First-principles data

cyclo[CCHCHCHCHCH]_ads → cyclo[CCCHCHCHCH]_ads + H_ads at the platinum (111) surface by harmonic transition-state theory on RPBE//rev-vdW-DF2 => log10 of the forward rate constant in s⁻¹ (200 °C) 12.2, log10 of the forward rate constant in s⁻¹ (300 °C) 12.7, log10 of the forward rate constant in s⁻¹ (400 °C) 13.0, log10 of the backward rate constant in s⁻¹ (300 °C, per site at unit coverages) 5.8
rhombohedral barium titanate in R3m, no. 160, palladium dopant on a barium site, using elemental reference phases for the atomic chemical potentials by HSE06 (remark: a hybrid suits this metal reservoir poorly; not checked against measurements) => formation energy with Fermi level in mid gap 7.01 eV, most stable charge with Fermi level in mid gap 0.00 e, formation energy with Fermi level at valence band top (charge +2) 4.88 eV, formation energy with Fermi level at valence band top (charge +1) 5.78 eV, formation energy with Fermi level at valence band top (charge 0) 7.01 eV, formation energy with Fermi level at valence band top (charge -1) 9.73 eV
F absorbed interstitially just under the (10-11) surface of Ru, 1.5 × 10¹⁴ F atoms/cm², most stable position down to a depth of 2.15 Å by rev-vdW-DF2 (remark: this method missed its lab check on pure metals) => absorption energy (F taken from gaseous HF minus ½ H2, negative if exothermic) 6.05 eV, energy relative to F on the surface 6.65 eV
gas-phase reaction WOF4(NH3) → WOF4 + NH3 by ωB97M-V//PBE0-D3(BJ) (remark: this method missed its lab check) => Gibbs energy of reaction at 500 K and 1 bar 37 kJ/mol, Gibbs energy of reaction at 700 K and 1 bar 10 kJ/mol
interstitial-type C defect near the boundary of a SiO2 layer on Si3N4, 1.3 Å into the amorphous SiO2 from interface 2, bonded to 1 N + 1 O + 1 Si at charge +2, bonded to 1 O + 2 Si at charge -2 by r²SCAN (remark: one site in one model; the defect moves or rebonds away from this site; its depth differs with its charge; the same calculation in HSE06 missed its lab check) => effective correlation energy U (charge +1) -1.09 eV, effective correlation energy U (charge 0) 3.07 eV
tetragonal TiAlN2 in I41/amd, no. 141, helium interstitial defect, in equilibrium with helium at 1 bar, assuming no compound precipitates by RPBE on rescaled r²SCAN geometries (remark: not checked against measurements) => log10 of the solubility in He atoms per host atom (100 °C) -77.6, log10 of the solubility in He atoms per host atom (400 °C) -45.9, log10 of the solubility in He atoms per host atom (800 °C) -31.2
amorphous SiO2 film on amorphous InGaZnO4, Si atom (bonded to 4 O at 1.57 to 1.77 Å; 2.8 Å from the defect's centre; 4.6 Å into the amorphous SiO2 from the interface) at an O vacancy (charge +2; 3.2 Å into the amorphous SiO2 from the interface) in a stack by r²SCAN ΔSCF on HSE06 geometries (remark: atoms' shifts narrowly missed their lab check; one small model of the interface; includes a wider rearrangement of the stack; atoms move off their sites; the frozen core made Si's shifts 12% too large in test molecules; not converged with the cell's size) => core-level Si 2p binding-energy shift (relative to the mean line inside the amorphous SiO2 without the defect) 1.93 eV
pre-reaction complex of the gas-phase protolysis HfCl4 + (CH3)2NNH2 → Hf(CH3N(CH3)NH)Cl3 + HCl, singlet state by ωB97X-D3(BJ) => entropy at 298 K and 1 bar relative to the separated reactants -175.0 J/(mol K), total Hirshfeld charge on the first reactant's atoms -0.40 e
Mn_Si at the Σ9 (221)[1-10] STGB in fluorite-structured CoSi2, solute at its minimum-energy site, area per solute 1.27 nm² by r²SCAN => shortest Mn-Si distance from the solute 2.39 Å, shortest Mn-Co distance from the solute 2.60 Å, Bader charge of the Mn solute 0.58 e, Hirshfeld magnetic moment of the Mn solute 2.63 μB, Voronoi volume of the Mn solute 12.2 Å³
the gas-phase oxidative addition Ru(cod)(CO)2 + H2O → RuH(cod)(OH)(CO)2, cod: 1,5-cyclooctadiene by r²SCAN-D4//ωB97X-D3(BJ) (remark: the same calculation in ωB97M-V missed its lab check on transition metals' reaction enthalpies) => reaction enthalpy at 298 K -26.4 kJ/mol
layered hexagonal (held flat) AlN with Ca on 8.33% of the cation sites and Ti on 8.33% of the cation sites, clamped to the wurtzite phase's (0001) plane at +2% biaxial strain, one quasi-random Al40Ca4Ti4N48 cell by LDA (remark: not checked against measurements) => lattice constant a 3.225 Å, lattice constant c 4.322 Å
In2O3 (amorphous), In atom (bonded to 5 O; 3.20 Å from the defect) (the lower in shift of 2 such) at interstitial H (charge -1; as H on metal; nearest metals In at 1.8 Å, In at 2.0 Å, In at 3.1 Å, In at 3.2 Å and In at 3.2 Å) by r²SCAN (remark: not checked against measurements; a learned potential made the glass; usually not the lowest form at this charge; without the cell's charged background, about 0.2 eV higher per unit of positive charge; with the core hole its sign may differ) => initial-state In 1s binding-energy shift (relative to its element's mean in the defect-free film) 0.04 eV, initial-state In 1s binding-energy shift (relative to the same atom without the defect) -0.12 eV